Computed values

[WC] ScTiMn4 (F-43m, cubic), ↑↑↓↓ spin order (remark: doubtful: it includes the strain energy of another functional's geometry): ΔE vs. the calculation with initially parallel spins = 6.277 meV per Mn atom
[MS-B86bl] Cu2MnGa (Fm-3m, cubic), ↑↑↓↓ spin order (remark: doubtful): ΔE vs. the calculation with initially parallel spins = 88.68 meV per Mn atom
[MS-PBEl] LaPdMnGe2 (I-4m2, tetragonal), up-up-down spin configuration (remark: doubtful): ΔE vs. the calculation with initially parallel spins = 48.74 meV per Mn atom
[DFT (LDA)] ZrMn4In (F-43m, cubic), tetrahedral spin order (remark: doubtful): ΔE vs. the calculation with initially parallel spins = -0.009 meV per Mn atom
[DFT (r2SCAN)] LiMnAu2 (Fm-3m, cubic), ↑↑↓↓ spin order (remark: doubtful): ΔE vs. the calculation with initially parallel spins = 19.48 meV per Mn atom
[AM05] CoMnVS4 (Cm), spins 120° spiral (remark: doubtful: it includes the strain energy of another functional's geometry): ΔE vs. the calculation with initially parallel spins = 50.52 meV per Mn atom
[WC] Zr2Mn6B (Fm-3m), spins up-up-down (remark: doubtful: it includes the strain energy of another functional's geometry): ΔE vs. the calculation with initially parallel spins = 65.73 meV per Mn atom
[DFT (LDA)] ThMn2Si2 (I4/mmm, tetragonal), 120° magnetic spiral (remark: doubtful: it includes the strain energy of another functional's geometry): ΔE vs. the calculation with initially parallel spins = -18.71 meV per Mn atom
[hybrid DFT (HSE06)] PbMnWO6 (P312, trigonal), 90° magnetic spiral (remark: doubtful: the k-mesh, or the interpolation on it, may be too coarse): ΔE vs. the calculation with initially parallel spins = 1.789 meV per Mn atom
[DFT (LDA)] Cu2MnSn (Fm-3m, cubic), ↑↑↓↓ spin order (remark: doubtful): ΔE vs. the calculation with initially parallel spins = 56.77 meV per Mn atom
[hybrid DFT (HSE06)] CMn2 (C2/m), spins up-up-down-down (remark: doubtful: it includes the strain energy of another functional's geometry): ΔE vs. the calculation with initially parallel spins = 57.31 meV per Mn atom
[DFT (r2SCAN)] YMnC2 (Cmcm, orthorhombic), 90° magnetic spiral (remark: doubtful): ΔE vs. the calculation with initially parallel spins = 110.6 meV per Mn atom
[DFT (LDA)] CdMnOS (Pmmn), spins up-down-up-down (remark: doubtful): ΔE vs. the calculation with initially parallel spins = -16.66 meV per Mn atom
[hybrid DFT (HSE06)] Mn3Cu3Se8 (R-3m, rhombohedral), up-up-down spin configuration (remark: doubtful: the result may owe much to the strain of another method's geometry): ΔE vs. the calculation with initially parallel spins = 85.70 meV per Mn atom
[hybrid DFT (HSE06)] MgMnF6 (Fm-3m), spins 90° spiral (remark: doubtful: the k-mesh, or the interpolation on it, may be too coarse): ΔE vs. the calculation with initially parallel spins = -0.035 meV per Mn atom
[DFT (LDA)] TiMn2 (Fd-3m, cubic), ↑↑↓↓ spin order (remark: doubtful: it includes the strain energy of another functional's geometry): ΔE vs. the calculation with initially parallel spins = -2.680 meV per Mn atom
[hybrid DFT (HSE06)] MnReIr8 (P4/m), spins 120° spiral (remark: doubtful): ΔE vs. the calculation with initially parallel spins = 15.14 meV per Mn atom
[rev-vdW-DF2] MnRh3Ga2 (P-3m1, trigonal), 90° magnetic spiral (remark: doubtful): ΔE vs. the calculation with initially parallel spins = 27.97 meV per Mn atom
[DFT (r2SCAN)] TaMnIr2 (P4/mmm, tetragonal), up-up-down spin configuration (remark: doubtful): ΔE vs. the calculation with initially parallel spins = 29.07 meV per Mn atom